DFT results

When Sn3S4Se2 in P3m1 is calculated with r2SCAN+rVV10, the formation energy from the elements is -0.54 eV atom⁻¹.
We ran mTASK on SrMg4SO4 in C2/m and found that its computed band gap Eg is 4.73 eV.
We ran HSE06 hybrid DFT on B19 TiPt in Pmma (strained +1.12% in shear between [100] and [010]) (remark: without LO-TO splitting) and found that its top zone-centre optical mode is 261 cm⁻¹.
When FeNO2F6 in Cmmm (at a pressure of 6 GPa) is calculated with DFT-LDA, the atomic volume is 9.5 Å³/atom.